{"formula": "Bi2Sb2SeTe2S3", "case": "2D form", "xc": "r²SCAN+rVV10", "remark": "doubtful", "conduction band minimum below the vacuum level [eV]": 4.85}
{"formula": "Bi2Te2Se", "case": "2D form", "xc": "DFT-PBEsol", "conduction band minimum below the vacuum level [eV]": 4.61}
{"formula": "As", "case": "sheet, -2% biaxial strain in its plane", "xc": "PBE+D3", "conduction band minimum below the vacuum level [eV]": 3.61}
{"formula": "Hf2ZrS2Se4", "case": "2D form, uniaxial ΔL/L_0 = +0.75% along the in-plane direction orthogonal to a shortest lattice vector", "xc": "DFT (LDA)", "remark": "doubtful", "conduction band minimum below the vacuum level [eV]": 5.20}